crystal; case; theory; remark; A_iso(77Se) of the atom with the highest spin population, q = +1 [MHz]
oxygen vacancy with incorporated selenium near the interface between amorphous Al2O3 and the amorphous InGaZnO4 beneath it; distance from interface 1 into the amorphous Al2O3: 0.6 Å; HSE06; "one site in one model; this method missed its lab check"; -5.0